{"compound": "thermal ALD of CoSi2 on Si-terminated CoSi2(111) from Co(CH2CHCH2)(CO)3, then SiH2I2", "system": "doses: 10 Pa for 2 s then 100 Pa for 10 s, with 5 s purges", "method": "a mean-field microkinetic model on RPBE//rev-vdW-DF2 (worse than guessing on published processes)", "remark": "this model missed its lab check; growth from the precursor alone may be false; the model has no sink for the precursor's carbon, so any that stays limits growth; no growth of CoSi2; that may be false, as this functional puts deposition too far uphill", "net Co GPC at 400 °C [atoms/nm²]": 0.00, "net Si GPC at 400 °C [atoms/nm²]": 0.00}
{"compound": "Co(iPr-dad)2/SiH₃Cl thermal ALD process for CoSi on CoSi(100) with mixed Co/Si termination", "system": "doses: 10 Pa for 2 s then 100 Pa for 10 s, with 5 s purges, iPr-dad: 1,4-diisopropyl-1,4-diazabutadiene", "method": "a mean-field microkinetic model on rev-vdW-DF2 (worse than guessing on published processes)", "remark": "this model missed its lab check; growth from the precursor alone may be false; the model has no sink for the precursor's carbon, so any that stays limits growth; no growth of CoSi, with solid SiC favoured; that may be false, as this functional puts deposition too far uphill; not yet steady", "net Co GPC at 200 °C [atoms/nm²]": 0.00, "net Si GPC at 200 °C [atoms/nm²]": 0.00}
{"compound": "CoCl₂/NH₃ thermal ALD process for Co on Co(0001)", "system": "doses: 10 Pa for 2 s then 100 Pa for 10 s, with 5 s purges", "method": "a mean-field microkinetic model on rev-vdW-DF2 (worse than guessing on published processes)", "remark": "this model missed its lab check; depends on steps whose barriers are unknown; growth may be false or begin too cold, as the functionals may put it too far downhill; no growth of Co; that may be false, as this functional puts deposition too far uphill; growth may be false, as a reactant would probably just condense", "net Co GPC at 100 °C [atoms/nm²]": 0.00}